DFT results

crystal; symmetry; case; functional; remark; result
NbRh; Pmma; r2SCAN structure, axes b < c < a; LAK + Boltzmann transport with a constant relaxation time; the same calculation in r2SCAN missed its lab check on Hall coefficients for a constant mean free path; "weak-field ordinary Hall coefficient at 295 K with the magnetic field along the a axis 0.929 ×10⁻¹⁰ m³/C; initial slope dρ_H/dB of the ordinary Hall resistivity for B ∥ b at 295 K (negative if electron-like) 2.02 ×10⁻¹⁰ m³/C; RH (ordinary, B → 0, B ∥ c, T = 295 K, negative if electron-like) 1.52 ×10⁻¹⁰ m³/C; direction-averaged ordinary low-field Hall coefficient RH at 295 K (negative for electrons) 1.49 ×10⁻¹⁰ m³/C"
Ni substituting for Si at the asymmetric 104° grain boundary (2 -3 5)/(-1 0 -1) in MnP-type NiSi; -; lowest arrangement found, 3.16 antisite atoms per nm²; RPBE; "not checked against measurements; a lower structure may exist"; mean E_seg per antisite atom (vs. substitutional site in bulk NiSi, negative = bound) -1.47 eV
O at an interstitial site in amorphous In-Ga-Zn oxide (In:Ga:Zn = 3:2:1 at. ratio); -; at a site where it rests at charge 0 as a peroxide ion, with O bonded to Ga at 1.94 Å, Ga at 2.00 Å, and O bonded to Zn at 1.97 Å, Zn at 2.35 Å; HISS; "a learned potential made the glass; not checked against measurements, and a related check on crystals missed; one site in one model"; "transition level ε(0/2−) measured down from the CBM 1.25 eV; transition level ε(0/2−) measured from the VBM 2.20 eV"
Cp(ads) + O(ads) → cyclo[CCHCHCHCH](ads) + OH(ads) on the Ru(10-15) surface; -; -; optB88-vdW//rev-vdW-DF2; the same calculation in rev-vdW-DF2 missed its lab check; activation energy relative to the separately adsorbed reactants 1.61 eV
amorphous gallium zinc oxide with an atomic Ga:Zn ratio of 5:1; -; "O atom (neighbours Ga at 1.83 Å (which has 4 O), Ga at 1.88 Å (4 O), Ga at 1.94 Å (3 O); 2.7 Å from the defect) at an O vacancy (charge +1; the missing O was bonded to 3 Ga; nearest metals Ga at 1.8 Å, Ga at 1.9 Å, Ga at 2.9 Å, Zn at 3.7 Å and Ga at 3.7 Å)"; DFT (r2SCAN); "not checked against measurements; a learned potential made the glass; this form is never the stable one in HSE06"; "oxygen-17 isotropic hyperfine coupling (HFC) -92.0 MHz; principal value of A(¹⁷O) with the smallest magnitude -83.0 MHz; ¹⁷O HFC tensor principal value of intermediate magnitude -83.0 MHz; ¹⁷O HFC tensor principal value of greatest magnitude -110 MHz"
the reaction Co(tmeda)Cl* + AlH(CH3)2Cl* → Co(tmeda)(CH3)Cl* + AlH(CH3)Cl* on Al/Co-terminated CoAl(110); -; tmeda: tetramethylethylenediamine; rev-vdW-DF2; "this method missed its lab check; only an estimate, as no saddle converged"; activation energy relative to the separately adsorbed reactants 1.09 eV
polar orthorhombic HfO2 (space group Pca2_1) with 12.5% of the cations replaced by Sc and 6.25% of the anions replaced by F; -; zero stress, one Hf28Sc4O60F4 SQS supercell, coherent switching path through the t-phase; r2SCAN+rVV10; "this method missed its lab check; the tetragonal structure is distorted; real films switch at far lower fields"; "intrinsic Ec from the steepest slope of the path (forward) 22.5 MV/cm; intrinsic switching field from the maximum slope of the energy path, backward 19.5 MV/cm"
V_O defect in the interface region of a-SiO2 on a-InGaZnO4, interface model 2; -; 0.5 Å into the amorphous InGaZnO4 from interface 1, total charge +1, reaction: H in the O vacancy → the vacancy + H on a nearby anion; DFT (r2SCAN); "one path at one site in one model; only H's modes are counted; not checked against measurements"; "ZPE(TS) − ZPE(initial state), H isotope -0.103 eV; ZPE correction to the forward barrier (D) -0.073 eV; ZPE(transition state) − ZPE(final state) for hydrogen -0.193 eV; ΔZPE of the reverse barrier with deuterium -0.136 eV; change in reaction energy due to zero-point energy, for hydrogen 0.089 eV; ΔZPE of reaction for D 0.063 eV"
the gas-phase dissociative ionization e⁻ + GeMe2Cl → GeMeCl + CH3⁺ + 2 e⁻; -; -; PBE0-D3(BJ)//ωB97X-D3(BJ); not checked against measurements; 0 K thermochemical threshold energy 11.76 eV
chlorinated monoclinic HfO2(-111), with 9.2 Cl per nm²; -; reaction Hf(CH3)3* + Cl* → Hf vacancy + HfCl(CH3)3(g) at a top Hf atom (originally bonded to 4 O and 3 Cl), 1.31 nm² cell; r2SCAN+rVV10; "not checked against measurements; includes the strain of a crowded layer; may include a rearrangement of the surface"; E_des of the etch product 1.60 eV
elementary step CH3CHOH* + * → CH3CHO* + H* on Mo(110); -; -; optB88-vdW//rev-vdW-DF2; the same calculation in rev-vdW-DF2 missed its lab check; forward activation barrier from the adsorbed reactant 0.64 eV
Si2N2O; Cmc21; vacancy of O next to a vacancy of Si, charge -3, spin 1/2, about C1 symmetry, nucleus: N with 3 Si at 1.72 to 1.76 Å, 1.76 Å from the atom with the most spin; hybrid DFT (HSE06); -; "a_iso(¹⁴N) 30.7 MHz; nitrogen-14 anisotropic hyperfine parameter (A∥ − a)/2 4.45 MHz; quadrupolar coupling constant CQ for nitrogen-14 -2.09 MHz; η 0.15; net spin within the atom's Voronoi cell 0.089 electrons; integrated s spin density inside the atomic PAW sphere 0.011 electrons"